First-principles data

WMoSSe3 (Cm), +3.6% [010]/[100] shear strain | PBE+D3(BJ) | lowest optical phonon at the zone centre (negative if imaginary): 107.3 cm⁻¹
ordered Ga0.5Al0.5P (P-4m2), biaxial ε_∥ = -1%, (001) plane | PBE | lowest optical phonon at the zone centre (negative if imaginary): 120.4 cm⁻¹ | mean electronic relative permittivity: 9.296 | long-wavelength refractive index (mean over directions): 3.049
Ba2PCl (R-3m), +4.5% uniaxial deformation along [1-100] | PET-OMat-S (machine-learned potential) | lowest optical phonon at the zone centre (negative if imaginary): 56.82 cm⁻¹
ordered W0.5Mo0.5O3 (P4/mmm), P = 9 GPa | PBE | lowest optical phonon at the zone centre (negative if imaginary): -377.3 cm⁻¹
AlB3N4 (Imm2) | PBE+D3(BJ) | lowest optical phonon at the zone centre (negative if imaginary): -218.1 cm⁻¹
ZnSnO3 (R3m), -1.2% biaxial strain in the (0001) plane | rev-vdW-DF2 | lowest optical phonon at the zone centre (negative if imaginary): 112.2 cm⁻¹
KLiAu2S2 (potassium lithium gold sulfide) (Amm2), biaxial ε_∥ = +0.8%, (001) plane | r2SCAN+D3(BJ)-ATM | lowest optical phonon at the zone centre (negative if imaginary): -163.6 cm⁻¹
Pb3Ti3WO12 (lead titanium tungsten oxide) (R3) | PBEsol | lowest optical phonon at the zone centre (negative if imaginary): 53.31 cm⁻¹
PdNi7Ge7Si (Pm) | SevenNet-l3i5 (machine-learned potential) | lowest optical phonon at the zone centre (negative if imaginary): 60.96 cm⁻¹
Ca2GeO4 (P2_1/c) | PBEsol | lowest optical phonon at the zone centre (negative if imaginary): 59.08 cm⁻¹
Li2TaSbO6 (R3), P = 3 GPa | PBE | lowest optical phonon at the zone centre (negative if imaginary): 168.7 cm⁻¹ | mean electronic relative permittivity: 4.615 | long-wavelength refractive index (mean over directions): 2.148 | birefringence (extraordinary less ordinary index): 0.054
dhcp Al (P6_3/mmc), biaxial ε_∥ = +3%, (0001) plane | MEAM (force field) | lowest optical phonon at the zone centre (negative if imaginary): 99.12 cm⁻¹